formula  symmetry  system  functional  result
YHf  P4/nmm  -  G0W0@r2SCAN  G0W0 electron lifetime at 2 eV 3.0 fs; electron λ_inel (2 eV, G₀W₀) 1.0 nm; electron λ_inel (5 eV, G₀W₀) 0.5 nm; G0W0 hole lifetime at 2 eV 1.9 fs; inelastic mean free path (IMFP) of 2 eV holes from G₀W₀ 0.7 nm
Zr5Si4O2S4(001) surface  I4mm  -  r²SCAN  surface formation energy 0.40 J/m^2
CaTiTaVCo2RuSb4  R3m  -  GGA-PBEsol  shear modulus μ 55 GPa; E 141 GPa
Li7MgCu4Ge3Si  R3m  -  r2SCAN+rVV10, for the best-conducting or the mean polarisation  energy ħω_pl of the lowest plasma resonance (highest-conductivity or mean polarisation) 2.03 eV
Rb3K3NaMg7H8F13  Pmm2  -  r²SCAN  E_f -2.32 eV per atom
NdMn2Ge2  I4/mmm  -  r²SCAN  E_f -0.62 eV per atom
ScHf4Ir3Pt2Sn2Bi2Te  Cm  -  HSE  computed minimum direct energy gap 0.72 eV
ordered MgIn0.25Ga0.75SbSe  Pm  -  HSE  computed bandgap energy 1.03 eV
Sc3TiN4  Pm-3m  -  r²SCAN  bulk modulus B 232 GPa
Ti2Nb2Zn  I4/mmm  spin-orbit: if heavy  r2SCAN with the coupling to phonons  γ (r2SCAN, with SOC correction if any) 23.24 mJ/(mol K²)
Sn2O3  R-3  -  r2SCAN+rVV10  D_calc 5.64 g/cm^3; E_hull (compound itself excluded from the hull) 85 meV/atom; cohesive energy 4.77 eV per atom
SnGeTe2  Cc  -  r²SCAN  bulk modulus B 29 GPa
LiSrAsO4(11-20) surface  P63  -  r²SCAN  surface formation energy 0.82 J/m^2
Cs2Bi3Sb  R-3m  -  r²SCAN  E_f -0.39 eV per atom
Mg3Te2I2  P-3m1  -  HSE  computed bandgap energy 2.43 eV
YZr6N8  Fm-3m  -  r²SCAN  width of the spectral range with hyperbolic behavior 0.00 eV; C* (CIE L*C*h) 25; L* value 47; a* 13; CIELAB b* -22; smallest principal plasma frequency ħω_p 4.97 eV